Calculations on CHA-framework SiO₂ (3 Ge, K sited at Al) with PBE-D4 yield a binding energy of N$_{2}$ of 28.5 kJ/mol, a binding energy of CO$_{2}$ of 52.6 kJ/mol and a largest free sphere diameter of 2.3 Å.